With HSE06 on r²SCAN geometries, we obtain for an O atom (bonded to 1 In and 2 Zn at 1.86 to 2.03 Å) in amorphous InGaZnO4 of low density (4.75 g/cm³) (defect-free, quenched sample 4) (remark: such values missed their lab check; a learned potential made the glass) a quadrupole coupling C_Q of ¹⁷O of 5.46 MHz.